Computed values

Crystal; Space group; Theory; Result
CeNaS2; R-3m; r2SCAN; spontaneous magnetization 0.12 T
ZnIrNi2; Cmmm; r2SCAN; "lightness (L*) 83; colour parameter a* 1; CIE 1976 b* coordinate 5; CIELAB chroma 5"
In3AgSc12; P4/mmm; r2SCAN; "closest Sc–Ag contact distance 3.13 Å; Sc–Sc nearest-neighbor distance 3.13 Å; closest Sc–In contact distance 3.19 Å"
Ga2Mn3Lu3Si; P-62m; r2SCAN; "shear modulus 62.3 GPa; modulus of elasticity 149 GPa; transverse contraction ratio 0.20; crystallographic density D_x 8.44 g/cm^3; K 82.2 GPa; elastic anisotropy (universal index) 0.47"